Computed values

Q: What does HSEsol give for a sheet of Sb2Te2S?
A: The calculated band-gap energy is 1.03 eV.